{"compound": "hexagonal BN", "system": "vanadium dopant on a boron site", "method": "DD-RSH-CAM", "nearest-neighbour distance d_NN of V (neighbour: N), charge +2 [Å]": 1.71, "vanadium displacement from the lattice site in the +2 charge state [Å]": 0.85, "nearest-neighbour distance d_NN of V (neighbour: N), charge +1 [Å]": 1.76, "vanadium displacement from the lattice site in the +1 charge state [Å]": 0.96, "nearest-neighbour distance d_NN of V (neighbour: N), charge 0 [Å]": 1.85, "vanadium displacement from the lattice site in the 0 charge state [Å]": 1.06}